Computed values

According to r2SCAN+rVV10, Cs$_2$NaBi (P6$_3$/mmc) has a calculated band gap of 0.48 eV.